Calculated properties

r2SCAN+rVV10 gives ordered KBr₀.₅Cl₀.₅ [#166] an average volume per atom of 32.5 A^3/atom. r2SCAN+rVV10 gives Ba₂NiO₆Ti [#166] a heat of formation of -2.76 eV per atom. DFT-r2SCAN gives Zr2ZnAl3 [R-3m] a magnetic moment of 0.00 Bohr magnetons per atom. DFT-HSE06 gives Mg₂S₄Ti [#65] a calculated energy gap of 1.46 eV. DFT-r2SCAN predicts that BiNb₂Se₄ [#166] has an average volume per atom of 23.6 A^3/atom. r2SCAN+rVV10 predicts that Ge₂Pd₂Sr [#139] has a heat of formation of -0.74 eV per atom. DFT-HSE06 gives AlI3 [Pnma] a calculated energy gap of 3.90 eV. r2SCAN+rVV10 predicts that BeRuTh [#187] has a heat of formation of -0.31 eV per atom.